pristine W(110) against a β-Si₃N₄(0001) surface carrying 6.0 OH and 6.0 NH groups per nm², initial uptake of tetrakis(dimethylamido)hafnium after the inhibitor bis(dimethylamino)dimethylsilane (100 Pa; a layer with a one-molecule gap in each cell wherever it stays), under 10 Pa of precursor / transition-state theory on optB88-vdW//r²SCAN+rVV10 (no better than guessing on published processes) (remark: r2SCAN+rVV10 missed its lab check on sticking probabilities; first steps on ideal surfaces, not a film's selectivity; the slab has a lower form; this approach missed its lab check on selectivity; uptake on W(110) may be too high; uptake on hydroxylated Si3N4 may be too high) / log₁₀ of the uptake-rate ratio of W(110) to hydroxylated Si₃N₄ at 150 °C: 0.0 / log₁₀ of the uptake-rate ratio of W(110) to hydroxylated Si₃N₄ at 250 °C: 0.0 / log₁₀ of the uptake-rate ratio of W(110) to hydroxylated Si₃N₄ at 350 °C: 0.0